First-principles data

compound  system  theory  remark  total reaction energy per atom removed [eV]
HfF4 surface with (100) orientation  reaction Hf* + 4 F* + SiBr4(g) → Hf vacancy + HfF3Br(g) + SiFBr3(g) at a top Hf atom (originally bonded to 6 F), lateral cell area of 1.52 nm²  RPBE//r2SCAN+rVV10  r2SCAN+rVV10 missed its lab check on which materials etch  0.56
glassy AlF3  reaction Al* + 3 F* + CH4(g) → Al vacancy + AlF2(CH3)(g) + HF(g) at a top Al atom (originally bonded to 5 F), lateral cell area of 1.39 nm²  rev-vdW-DF2//r2SCAN+rVV10  r2SCAN+rVV10 missed its lab check on which materials etch; one site of one small amorphous model  5.36